crystal & symmetry & case & theory & remark & isotropic hyperfine parameter a(⁶⁹Ga) [MHz] & Ga-69 dipolar hyperfine constant A_dip (A∥ = A_iso + 2A_dip) [MHz] \\
\hline
wurtzite GaN & P63mc & Na on Ga's site, charge 0, spin 1, about Cs symmetry, nucleus: Ga with 4 N at 1.93 to 1.94 Å, 1.94 Å from the atom with the most spin, mean of 2 alike, the lower in isotropic coupling's size of 2 such & HSE06 & the isotropic part lacks core polarization & -48.8 & 0.45 \\
IGZO & #10 & Si_Ga-Fᵢ, Ga and Zn ordered in rows, charge +1, spin 1/2, about C1 symmetry, nucleus: Ga with 5 O at 1.87 to 2.13 Å, 3.58 Å from the atom with the most spin & r2SCAN on HSE06 geometries & a lower, rearranged state exists; the isotropic part lacks core polarization; in a test radical the isotropic part was over 25% off the all-electron value & -33.8 & 3.19 \\
monoclinic gallium oxide & - & Co_Ga, charge -1, spin 3/2, on the Ga site with 6 O at a mean 2.00 Å, about Cs symmetry, nucleus: Ga with 4 O at 1.84 Å, 3.44 Å from the atom with the most spin, mean of 2 alike & DD-PBE0 on HSE06 geometries & the isotropic part lacks core polarization & 2.41 & 0.36 \\